Computed values

| Crystal | Theory | Valence-band edge of Sr0.5Ca0.5TiO3 above that of NaNbO3 [eV] | Theoretical band gap of Sr0.5Ca0.5TiO3 [eV] | Theoretical band gap of NaNbO3 [eV] |
|---|---|---|---|---|
| Sr0.5Ca0.5TiO3/NaNbO3 on AgNbO3(001) | a dielectric-dependent hybrid+SOC | 0.232 | 3.63 | 3.39 |